Calculated properties

A nearest-neighbor Nb_{Hf}–Mg_{Hf} pair in monoclinic hafnium oxide [P21/c, #14] (charge-state-specific ground-state geometry) was studied in hybrid DFT (HSE06) (remark: the supercell may bias an open shell's anisotropy; not checked against measurements), where its linear strain dependence of the formation energy under in-plane biaxial tension on (001), defect charge -2, Fermi level pinned at the valence band edge equals -26 meV/% and its rate of change of formation energy with axial tensile strain, stress applied along [100] only, charge -2, electron chemical potential at the valence band maximum equals -72 meV/%. A nearest-neighbor O_{i}–Y_{Al} pair in corundum (alumina) (charge-state-specific ground-state geometry) was studied in DD-r2SCAN (remark: the supercell may bias an open shell's anisotropy; not checked against measurements), where its linear strain dependence of the formation energy under in-plane biaxial tension on (001), defect charge +1, Fermi level pinned at the valence band edge equals -631 meV/%, its strain sensitivity of the defect formation energy under [100] uniaxial tensile stress, signed minimum over orientations (q = +1, Fermi level at VBM) equals -260 meV/% and its maximum strain derivative of the defect formation energy over orientations, uniaxial tension along [100], charge state +1, Fermi level at the VBM equals -170 meV/%. Within DFT (r2SCAN), C on O's site next to Mg on Si's site in alpha-quartz SiO2 [P3221] (in its lowest form at each charge) (remark: depends on the cell's size; the supercell may bias an open shell's anisotropy; not checked against measurements) is found to have a linear strain dependence of the formation energy under in-plane biaxial tension on (001), defect charge +1, Fermi level pinned at the valence band edge of 75 meV/%, a strain sensitivity of the defect formation energy under [100] uniaxial tensile stress, signed minimum over orientations (q = +1, Fermi level at VBM) of -21 meV/% and a maximum strain derivative of the defect formation energy over orientations, uniaxial tension along [100], charge state +1, Fermi level at the VBM of 127 meV/%.